La4GeTe3 in Pm-3m, No. 221 was studied in r²SCAN+rVV10, for the best-conducting or the mean polarisation (remark: above a zero of ε1 at 1.32 eV that is too damped to count), where its energy of the lowest plasmon for the best-conducting or the mean polarisation equals 10.87 eV. TaAu3 in P4/mmm was studied in r²SCAN, for the best-conducting or the mean polarisation (remark: above a zero of ε1 at 2.72 eV that is too damped to count), where its energy of the lowest plasmon for the best-conducting or the mean polarisation equals 11.76 eV. ScCu2Si2 in I4/mmm, No. 139 was studied in r²SCAN, for the best-conducting or the mean polarisation (remark: above a zero of ε1 at 0.96 eV that is too damped to count), where its energy of the lowest plasmon for the best-conducting or the mean polarisation equals 17.57 eV. Hf5Si4 in P4_12_12, No. 92 was studied in r²SCAN, for the best-conducting or the mean polarisation (remark: above a zero of ε1 at 1.07 eV that is too damped to count), where its energy of the lowest plasmon for the best-conducting or the mean polarisation equals 19.21 eV. Within r²SCAN, for the best-conducting or the mean polarisation, Cu2HfIn in Fm-3m, No. 225 (remark: above a zero of ε1 at 1.14 eV that is too damped to count) is found to have an energy of the lowest plasmon for the best-conducting or the mean polarisation of 13.84 eV. BaAgO2 in P4/mmm, No. 123 (wavelength: 633, thickness: 10) was studied in PBEsol, for the best-conducting or the mean polarisation, where its energy of the lowest plasmon for the best-conducting or the mean polarisation equals 2.26 eV and its photon energy at which transitions between bands give an ε2 of 1 for the best-conducting or the mean polarisation equals 0.98 eV. Within r²SCAN, for the best-conducting or the mean polarisation, Hf2CuAl3 in R-3m, No. 166 (remark: above a zero of ε1 at 1.20 eV that is too damped to count) is found to have an energy of the lowest plasmon for the best-conducting or the mean polarisation of 17.57 eV. AcHf2N3 in P-3m1, No. 164 was studied in r²SCAN, for the best-conducting or the mean polarisation (remark: above a zero of ε1 at 2.60 eV that is too damped to count), where its energy of the lowest plasmon for the best-conducting or the mean polarisation equals 13.97 eV.